{"formula": "hydroxylated α-cristobalite SiO2(101) (single silanols, 4.9 OH/nm²)", "case": "C atom (in C2H7NSi; bonded to 3 H and N; one of 2 alike) of the adsorbed product of the step O-SiH(NMe2)2* + H → O-SiH(NMe2)* + HNMe2 (earlier: SiH(NMe2)3 binds at O-H and loses NMe2 as HNMe2), surface coverage 0.61 nm⁻²", "xc": "HSE06 ΔSCF on r2SCAN+rVV10 geometries", "remark": "its lab check passed, but had no case like this; the product may have lower forms", "BE(C 1s) relative to E_vac of the surface prior to adsorption (single-line experimental calibration) [eV]": 291.38}